{"formula": "α-cristobalite SiO2(101) with 4.9 single silanols per nm²", "case": "band of the torsion of OH bonded to Hf (the higher in wavenumber of 2 such; one mode per cell) at the reacting site after the step O-Hf(C5H5)(NMe2)(OH)* + H2O → O-Hf(C5H5)(OH)2* + HNMe2 (earlier: HfCp(NMe2)3 binds at O-H and loses NMe2 as HNMe2, then H2O replaces the grafted group's NMe2 with OH, releasing HNMe2), 1.6 nm² cell", "xc": "rev-vdW-DF2", "remark": "such values missed their lab check in r2SCAN+rVV10; the product may have lower forms; less sure, as it couples to atoms that were held", "harmonic vibrational wavenumber ν̃ [1/cm]": 522}